Computed values

## Ti5ZnAl2 in C2/m, substitutional lead impurity at the aluminum site, site fraction 1/8
DFT-r2SCAN results
electronic density of states near the Fermi level (within about 0.4 eV): 0.967 states/eV per atom

## TiCoPtCu in Pmmm
HSE03 results
electronic density of states near the Fermi level (within about 0.4 eV): 0.268 states/eV per atom

## HfPt4S4Se6 in Cm, sheet, 1 layer
r²SCAN+D3(BJ) results
formation enthalpy: -0.6 eV/atom

## Ru3Co2 in P-3m1, (10-10) surface, 9.1 Å film
DFT-r2SCAN results
remark: doubtful: it includes the strain energy of another functional's geometry
surface formation energy: 2.5 J/m2

## BaRh2Sn(10-10) in P63/mmc, film 11.8 angstroms in thickness
DFT-PBEsol results
WF: 3.2 eV

## CsRb2CrF6 in Fm-3m
DFT-PBEsol results
cell volume per atom: 20 Å^3/atom

## TiCo8 in I4/mmm
DFT-PBEsol results
electronic density of states near the Fermi level (within about 0.2 eV): 1.119 states/eV per atom
spin polarization near the Fermi level: -60.75 %
shear modulus (VRH average): 104.2 GPa
Hill-averaged Young's modulus: 270.5 GPa
C11: 378.7 GPa
C12: 107.2 GPa

## ordered Mg0.4Cd0.1Hg0.5S0.2Se0.8 in Pm
DFT-r2SCAN results
photon energy at which the absorption coefficient reaches 10 μm⁻¹: 2.166 eV
reflectance R at λ = 589 nm: 23.02 %
refractive index at 589 nm: 2.761
absorption index k at 589 nm: 0.450
refractive index at 193 nm: 2.138
absorption index k at 193 nm: 1.612

## Pt5NiGe3 in Cm, neutral germanium antisite on the platinum site (site 3 of 3), supercell of 27 atoms
DFT-r2SCAN results
remark: doubtful: a reported test of magnetic order or of stability may not show what is said of it
maximum host-atom displacement Δr_max: 0.910 Å

## Cs2TcCl4I2 in I4/mmm, neutral vacant cesium site, 36-atom host supercell, chemical potentials taken from the elemental phases
DFT-HSE06 results
remark: doubtful: it includes the strain energy of another functional's geometry
energy of formation: 4.1 eV

## Ca2RhAl3 in R-3m
BLYP results
electronic density of states near the Fermi level (within about 0.4 eV): 0.523 states/eV per atom

## Ti2WCu in P4/mmm, neutral titanium antisite on the copper site, supercell of 32 atoms
DFT-r2SCAN results
electronic density of states near the Fermi level (within about 0.4 eV): 0.965 states/eV per atom

## ZnSnSi2O7 in C2/c, substitutional gallium impurity at the zinc site, site fraction 1/4
DFT-HSE06 results
unit-cell edge length a: 6.540 Å
lattice constant b: 8.358 Å
lattice parameter c: 9.368 Å
mean dopant–neighbour distance over the 6 closest atoms: 1.998 Å
atomic volume change ΔΩ/Ω_0: 0.398 %

## ordered Ga0.75Al0.25P0.625Sb0.375 in R3m
DFT-r2SCAN results
unit-cell edge length a: 4.042 Å
lattice parameter c: 79.59 Å

## terbium hexaboride in Pm-3m, substitutional lanthanum impurity at the terbium site, site fraction 1/4
HISS results
remark: doubtful: the cells may be in different spin or electronic states, so their differences needn't come from the stated change
electronic density of states near the Fermi level (within about 0.4 eV): 0.293 states/eV per atom
spin polarization near the Fermi level: -80.76 %
cell spin magnetic moment: 15.92 Bohr magnetons
largest atomic spin magnetic moment: 5.341 Bohr magnetons

## monoclinic Cu2SiS3 in Cc, Cr substituting for Cu (site 1 of 2), 25% Cr
DFT (LDA) results
cell spin magnetic moment: 5 Bohr magnetons
largest atomic spin magnetic moment: 3.606 Bohr magnetons

## CaLaInGa in F-43m, (110) surface, 8.0 Å film
DFT-PBEsol results
remark: doubtful: the cell's symmetry or starting geometry may have kept it from a lower structure
WF: 3.5 eV

## EuI2 in Pbca, (001) surface, 8.1 Å film
PET-OMat-S+D3(BJ) (machine-learned potential) results
surface formation energy: 0.4 J/m2

## SrCaHgAs2(110) in Cmc21, film 12.7 angstroms in thickness
WC results
electron affinity: 2.6 eV

## LaIr2In2(100) in I4/mmm, film 6.4 angstroms in thickness
vdW-DF-cx results
electronic density of states near the Fermi level (within about 0.2 eV): 0.778 states/eV per atom

## CaMnOS(100) in Cmc21, film 5.6 angstroms in thickness
DFT-PBEsol results
remark: not the ground state
largest atomic spin magnetic moment: 3.784 Bohr magnetons

## Sc5Al3(110) in P4/mmm, film 8.8 angstroms in thickness
DFT-r2SCAN results
mean distance to the closest neighbouring atom: 2.912 Å
geometric slab thickness excluding atomic radii: 6.869 Å
separation of the closest pair of atoms: 2.884 Å

## YCuAl in P-62m, neutral vacant aluminum site, supercell of 27 atoms
DFT-HSE06 results
electronic density of states near the Fermi level (within about 0.4 eV): 0.446 states/eV per atom

## Sr3Ca4, (101) film, about 9 Å thick ({710} on the underlying cubic axes), with La for the outermost Ca
DFT-r2SCAN results
electronic density of states near the Fermi level (within about 0.2 eV): 1.764 states/eV per atom